monoclinic HfO₂, sulfur replacing oxygen adjacent to fluorine in an interstitial position (S_O–Fᵢ), charge -1, on the O site with 3 Hf at 2.04 to 2.14 Å, atom: F with 3 Hf at 2.14 to 2.55 Å, 5 O at 2.26 to 2.58 Å and 1 S at 2.61 Å, part of the defect | PBEsol ΔSCF on r²SCAN geometries (remark: such values missed their lab check, which had only other elements) | F 1s core-level shift with respect to F_O in the +1 charge state -2.13 eV
hydroxylated α-Al₂O₃(0001) surface with 15.3 bridging OH groups per nm², F atom (bonded to P; accepting 2 H bonds from O; one of 4 alike) of intact adsorbed PF5, θ = 0.73 nm⁻² | HSE06 ΔSCF on r²SCAN+rVV10 geometries (remark: not checked against measurements; at best metastable, as a reacted form is lower; a bond of the surface opens) | F 1s CLS (ref. F bonded to P in PF₅ gas, heavy-neighbour distance 1.54 Å) -4.47 eV
low-cristobalite SiO₂ (101) facet terminated by single silanols at 4.9/nm², F atom (in F2Si; bonded to Si; one of 2 alike) of reacted SiF2 (turned into F2HOSi (with OH from the slab, on Si)), θ = 0.61 nm⁻² | PBEsol ΔSCF on r²SCAN+rVV10 geometries (remark: not checked against measurements; other products may be lower) | chemical shift ΔEb of the fluorine 1s binding energy relative to fluorine bonded to silicon in SiF₂ vapour -0.87 eV